First-principles data

r2SCAN+U predicts that TiTcO₄ (#1) has a cell volume per atom of 10 Å³ per atom. r2SCAN+U predicts that CuSiO3 (P21/c) has a maximum local moment m_max of 0.75 Bohr magnetons, a saturation magnetic polarisation Js of 0.00 T and a magnetic energy difference ΔE = E_other − EFM (lowest-energy other order) of -1 meV per magnetic atom. r2SCAN+U predicts that Ti₂AsF (#166) has a mass density of 3.44 g/cc. r2SCAN+rVV10 gives HfGeF8 (C2/c) a formation enthalpy of -3.3 eV/atom. r²SCAN gives TiNb2Mn4Al (P4/mmm) a mass density of 6.60 g/cc, an atomisation energy per atom of 4.37 eV/atom and a density of states at the Fermi energy of 0.728 per eV per atom. r²SCAN gives Ca₂SiO₄ (#164) a formation enthalpy of -3.2 eV/atom. Experiment gives Ca2SiO4 (phase not stated) a formation enthalpy of -2307.5 kJ/mol (single crystal, 298 K). r²SCAN gives AlGe4 (R-3m) a cell volume per atom of 22 Å³ per atom. r²SCAN predicts that ZrSnGe₂ (#12) has a mass density of 7.07 g/cc, a decomposition energy (negative if stable) of 69 meV atom⁻¹, an atomisation energy per atom of 4.58 eV/atom and a density of states at the Fermi energy of 0.30 per eV per atom. r²SCAN gives Li4CoFeS4 (Cm) a mass density of 2.80 g/cc, a decomposition energy (negative if stable) of 67 meV atom⁻¹ and an atomisation energy per atom of 3.81 eV/atom. r²SCAN predicts that HfTi₄N (#15) has a total magnetic moment per atom of 0.0 μ_B/atom. r²SCAN predicts that LaTiTaN₄ (#61) has a calculated minimum direct band gap of 1.27 eV. GGA-PBEsol gives FeCoB(001) (#69) a surface energy per unit area of 3.2 J/m2.